Calculated properties

| Compound | Symmetry | System | Functional | Remark | Result |
|---|---|---|---|---|---|
| elementary step Rh(cyclo-CCHCHCHCH)(CO)2* → Rh(CO)2* + cyclo-CCHCHCHCH* on RhAl(110) (Al/Rh-terminated) | - | - | harmonic transition-state theory on RPBE//rev-vdW-DF2 | an adsorbate's ring lies on the surface, and has nearly left its metal; the barrier may be too low, as DFT didn't follow the whole path | log10 of the forward rate coefficient in s⁻¹ at 200 °C 5.8; log10 of the forward rate coefficient in s⁻¹ at 300 °C 7.2; log10 of the forward rate coefficient in s⁻¹ at 400 °C 8.3 |
| SiHCl3(a) → SiCl3(a) + H(a) on Si-terminated NbSi2(10-12) predosed to a coverage of 5.2 I atoms/nm² | - | surface cell area 1.53 nm² | r²SCAN+rVV10//rev-vdW-DF2 | the same calculation in rev-vdW-DF2 missed its lab check on clean surfaces' barriers | TS energy vs. gas-phase reactant 0.46 eV |
| 0.25 ML O(fcc)/Ir(111)-(2×2) | - | surface Ir atom (bonded to 9 Ir, and to Cl of the adsorbate; 1.2 Å below the adsorbate-free surface's top heavy atom) beside intact adsorbed MoOCl4, surface coverage 0.98 nm⁻² | r²SCAN ΔSCF on r²SCAN+rVV10 geometries | its lab check passed, but had no case like this; at best metastable, as a reacted form is lower | BE(Ir 4f7/2) relative to the Fermi edge with single-line experimental calibration 60.43 eV; Ir 4f7/2 relative binding energy (substrate line set to zero) -0.38 eV; ΔBE_initial(Ir 4f7/2) vs. substrate peak -0.44 eV; final-state component of the Ir 4f7/2 CLS (referenced to the substrate line) 0.06 eV |
| unsupported ultrathin film of rutile-phase GeO2 (P42/mnm) consisting of 6 cation planes parallel to (101) | - | 2 added O per 46 Å² on each face, bound as peroxide, 2×1 supercell | r²SCAN+rVV10 | not checked against measurements; the k-mesh can miss a band edge | ionization energy averaged over both surfaces 7.61 eV; average electron affinity (EA) of the top and bottom surfaces 6.34 eV; computed E_gap (counting any surface states) 1.27 eV |
| hydroxylated α-Al2O3(0001) slab carrying 15.3 bridging OH groups per square nanometer of surface | - | C atom (in C4H10AlO2; bonded to H, O and 2 C) of the adsorbed product of the step O-AlMe(OiPr)* + H2O2 → O-Al(OMe)(OiPr)* + H2O (earlier: AlMe2(OiPr) monomer binds at O-H and loses Me as CH4), surface coverage 0.73 nm⁻² | r²SCAN+rVV10 | the product may have lower forms | d_C-H 1.10 Å; d_C-O 1.41 Å; shortest C–C bond length 1.52 Å; largest bonded C–C distance 1.53 Å; z coordinate relative to the highest non-hydrogen atom of the slab without adsorbate 3.4 Å |
| amorphous oxide of In and Ga in the atomic ratio 1:5 | - | O atom (bonded to 3 Ga; 3.81 Å from the defect) at an O vacancy holding one H (charge -1; as H on metal; the missing O was bonded to 1 In and 2 Ga; nearest metals Ga at 1.4 Å, Ga at 1.6 Å, In at 2.4 Å, Ga at 2.9 Å and Ga at 3.4 Å) | r²SCAN | not checked against measurements; a learned potential made the glass; metals trap two of the electrons, and in HSE06 such forms are almost never as stable as charge +1; without the cell's charged background, about 0.2 eV higher per unit of positive charge; with the core hole its sign may differ | ΔEB(O 1s, initial state) with respect to the pristine-film O average -0.75 eV; initial-state O 1s core-level shift (CLS) from the same atom's binding energy in the pristine structure -0.08 eV |
| wurtzite ZnO | P63mc | In on Zn's site next to a vacancy of Zn, in its lowest form at each charge | HSE06 | not checked against measurements | minimum principal component of the elastic dipole tensor, charge state +1, Fermi level at the valence band maximum (positive for expansion) 7.1 eV; intermediate principal value of the elastic dipole tensor (positive = expansive) for charge state +1, Fermi level at the VBM 11.8 eV; maximum eigenvalue of the elastic dipole tensor Pij for q = +1 and EF = E_VBM (positive = expansive) 11.9 eV |
| clean Si(001)-2×1 | - | reaction InCl3(g) → InCl2* + Cl* (dissociative adsorption; the two halves go to neighbouring atoms of two dimers in one row) at whichever two nearby dimer atoms give the lowest path (bare Si and bare Si), 2.36 nm² cell | r²SCAN+rVV10 | this method missed its lab check on barriers; a barrierless path may exist; a higher saddle may lie on the way; a lower path may exist; a state with two lone dangling bonds may have a lower, spin-polarized form; other bonds change too; the saddle covers only a later part of the step; the saddle may be that of another motion | TS energy vs. separated reactants -3.37 eV; maximum uphill energy along the reaction pathway, from any state to any later one 0.04 eV |
| amorphous In-Ga oxide (In:Ga = 1:2) | - | Ga atom (bonded to 4 O; 3.84 Å from the defect) at an O vacancy holding two H (charge +2; as one H on metal and a hydroxyl; the missing O was bonded to 2 Ga; nearest metals Ga at 1.8 Å, Ga at 2.0 Å, Ga at 2.7 Å, In at 3.3 Å and In at 3.5 Å) | LAK on r²SCAN geometries | such values missed their lab check; a learned potential made the glass | ⁷¹Ga C_Q 20.0 MHz |
| gaseous Mg(NH2)(NHtBu) | - | name: amido(tert-butylamido)magnesium | ωB97M-V//ωB97X-D3(BJ) | - | proportion of N 2p character in the vertically ionised molecular orbital 84 %; proportion of C 2p character in the vertically ionised molecular orbital 8 %; root-mean-square (RMS) radius of the orbital from which the electron is removed in vertical ionization 1.4 Å |
| monoclinic P21/c ZrO2 with uncompensated V_O on 3.12% of the O sites | - | constrained to polar-phase (001) (ε_biaxial = -2%), own most stable orientation, Zr32O62 per cell | LDA | not checked against measurements | energy referenced to the polar Pca21 film -22.7 meV per formula unit |
| interstitial Mo in amorphous TeO2 | - | charge state +3, averaged over cells | HSE06 on r²SCAN geometries | not checked against measurements; a learned potential made the glass; a lower path may be missing; a saddle is unconfirmed | migration energy barrier to a distance of 10 Å, referenced to the lowest site 4.29 eV |
| a shorted capacitor of polar (Pca21) ZrO2 (001) between W(110) electrodes | - | 8 cation planes thick, bcc W strained to fit the film, abrupt single-domain model, polarization counted from cubic fluorite, with 1 O removed for each outermost cation at its top interface, polarized away from the top interface, at the interface that the polarization points away from | r²SCAN+rVV10 | not checked against measurements | d_int (last cation plane of the film to first plane of the electrode) 2.62 Å; out-of-plane buckling of the electrode's atomic layer adjacent to the film 0.13 Å; Bader charge summed over the near half of the electrode, per interface area -3.72 e/nm² |
| amorphous oxide of In and Zn in the atomic ratio 1:1 | - | O atom (bonded to 2 In and 2 Zn at 1.85 to 2.36 Å), defect-free quenched configuration #7 | r²SCAN with semicore states | such values missed their lab check; a learned potential made the glass | ¹⁷O quadrupole coupling constant (C_Q) 2.64 MHz |
| (2×1) Ge(100) with one hydrogen atom chemisorbed on each atom of the surface dimers | - | etch step (*Ge)2(*GeH)GeH + F2(g) → (*Ge)2(*GeH)GeF + HF(g) (F2 replacing H), 1.28 nm² surface cell | r²SCAN+rVV10 | - | ΔZPE of reaction (isolated reactants to isolated products) 0.05 eV |
| InGaZnO4 | - | recoiling O atom, layered, Ga/Zn-ordered structure, axes b < a < c, bonded to 3 In and 1 Zn, 182-atom cell at 0 K, kicked along [0.54 -0.85 1], 38° from pointing at a bonded neighbour, on a line that passes 0.7 Å from the O atom 4.7 Å ahead, one trajectory after a recoil of 18.8 eV | r²SCAN molecular dynamics | may be off, as a trajectory didn't conserve energy well | time to peak potential energy 37.5 fs; displacement of the primary knock-on atom from its lattice site at maximum potential energy 3.28 Å; Ga–Ga distance of closest approach in the simulation cell 2.80 Å; shortest Ga-In interatomic distance in the supercell during the trajectory 3.03 Å; shortest Ga-O interatomic distance in the supercell during the trajectory 1.55 Å; shortest Ga-Zn interatomic distance in the supercell during the trajectory 2.76 Å |
| amorphous oxide of Ga and Zn in the atomic ratio 2:1 | - | Ga atom (bonded to 4 O at 1.82 to 1.87 Å), defect-free quenched configuration #3 | LAK on r²SCAN geometries | such values missed their lab check; a learned potential made the glass | ⁷¹Ga C_Q -11.3 MHz |
| 3C-carborundum | - | vacancy-H pair (Vac_Si–H_i), most stable configuration of each charge state | r²SCAN | the spin is unsure; not checked against measurements | relaxation volume ΔV_rel of the 0 charge state 3.8 Å3; lower bound over defect orientations of the formation energy change per unit tensile biaxial strain in the (001) plane, defect charge 0 -88 meV/%; max. slope of formation energy vs. (001) biaxial tensile strain across orientational variants of the defect, charge 0 -66 meV/%; strain derivative of the defect formation energy for uniaxial stress along [110] (tensile strain positive), charge state 0, minimum over defect orientations -47 meV/%; maximum ∂E_form/∂ε over orientations, uniaxial tension along [110] with lateral relaxation, charge state 0 -26 meV/% |
| Cl-covered CoSi2(111), Si-Co-Si trilayer terminated (8.2 Cl per nm², starting from the bare surface) | - | 1.10 nm² surface cell | r²SCAN+rVV10 | - | mean QTAIM (Bader) atomic charge in the starting surface, surface Si subsequently bonded to 1 added Cl 0.41 e; ⟨q_Bader⟩ after modification, surface Si coordinated by 1 added Cl 1.01 e; average backbond length to Co before the modification for surface Si bound to 1 of the added Cl (intact backbonds only) 2.264 Å; mean Si–Co back-bond length after modification, intact back bonds of surface Si bonded to 1 added Cl 2.391 Å |
| RhSi (rhodium monosilicide) | Pnma, No. 62 | freestanding 0.77 nm thick membrane with (010) surface orientation, made, 5-atomic-layer film with current flowing along [001] at 300 K | PBEsol + non-self-consistent spin-orbit coupling on rescaled r²SCAN geometries | not checked against measurements; functionals differ widely on its moments | Sharvin conductance per unit width with EF shifted by -0.2 eV 2.17 G₀/nm; Sharvin conductance per unit width with EF shifted by -0.1 eV 2.25 G₀/nm; Sharvin conductance per unit width with EF shifted by +0.1 eV 3.09 G₀/nm; Sharvin conductance per unit width with EF shifted by +0.2 eV 2.84 G₀/nm |
| adsorbed CH3CHCHC on Al/Ru-terminated RuAl(110) | - | - | rev-vdW-DF2 | this method missed its lab check | E_f (vs. CH4(g), H2(g)) 3.11 eV |
| reaction of Ta(CH3O)3F2 with CH3OH to form Ta(CH3O)4F and HF in the gas phase | - | - | ωB97M-V//ωB97X-D3(BJ) | this method missed its lab check on activation energies; the saddle lies below the separated products; a lower saddle may exist | enthalpic barrier at 298 K from infinitely separated reactants along the singlet reaction path 4.0 kJ/mol |
| baddeleyite (zirconium oxide) | - | Al-Ge pair (AlZr–GeZr), most stable configuration of each charge state | HSE06 | not checked against measurements | charge-state -3 relaxation volume, Fermi level pinned to the valence band edge 5.6 Å3; relaxation volume at charge -3, Fermi level at the bottom of the conduction band 7.3 Å3; slope of defect formation energy vs. (001) biaxial tensile strain, charge state -3, Fermi level at VBM -86 meV/%; strain coefficient of the formation energy for uniaxial stress along [100], tension positive, charge state q = -3, EF = VBM -165 meV/% |
| otherwise H-covered Si(001)-2×1, with its top layer of Ge | - | reaction Ga(C2H5)2* → GaH(C2H5)* + C2H4(g) (β-hydride elimination; the group's β H atom goes to the Ga atom that bore the alkyl) at the two atoms of one dimer (Ge-Ga(C2H5)2 and Ge-H), 2.36 nm² cell | HSE06-D3(BJ)//r²SCAN+rVV10 with a CCSD(T) cluster correction | not checked against measurements | E(separated products) − E(initial state) 1.38 eV; ΔE_rxn to the adsorbed products, prior to product desorption 0.85 eV; desorption energy of the gaseous byproduct 0.53 eV |